{"compound": "amorphous InGaZnO_x (In/Ga/Zn molar ratio 1/3/6)", "system": "O atom (bonded to 2 Ga and 1 Zn; 2.49 Å from the defect) at an O vacancy (charge +2; the missing O was bonded to 2 Ga and 1 Zn; nearest metals Ga at 1.6 Å, Ga at 2.0 Å, Zn at 2.4 Å, Ga at 3.3 Å and Zn at 3.3 Å)", "method": "DFT (r2SCAN)", "remark": "such values missed their lab check; a learned potential made the glass; includes a lasting rearrangement of the glass", "¹⁷O quadrupolar coupling constant C_Q [MHz]": 4.81, "asymmetry ηQ of the quadrupole coupling tensor": 0.34}
{"compound": "unfunctionalized (0001) face of hexagonal La2O3", "system": "N atom (bonded to 2 C and Hf, and to La of the surface; one of 3 alike) of intact adsorbed Hf(NMe2)4, areal coverage of 0.83 per square nanometer", "method": "HSE06 ΔSCF on r2SCAN+rVV10 geometries", "remark": "not checked against measurements; a little less sure, as it converged slowly", "N 1s BE shift from N attached to 2 C and one Hf in TDMAHf vapor [eV]": -0.53}